Task: estimate the transition-state theory on r2SCAN+rVV10 result for the reaction O-H* + SiMe2(nOct)(NMe2) → O-SiMe2(nOct)* + HNMe2 (SiMe2(nOct)(NMe2) = (dimethylamino)dimethyl(octyl)silane) on non-crystalline Al2O3 with 7.2 surface OH groups per square nanometer (2.22 nm² periodic slab, gas held at 10 Pa) (remark: not checked against measurements; one patch of a glass that a learned potential made; the slab has a lower form).
Answer: Arrhenius desorption energy E_des of the gaseous product, T = 250 °C 0.39 eV, base-10 logarithm of the Arrhenius A factor for release of the gaseous product from the surface, in s⁻¹, at 250 °C 16.2 and log10 of the desorption rate constant of the gaseous product in s⁻¹ at 250 °C 12.4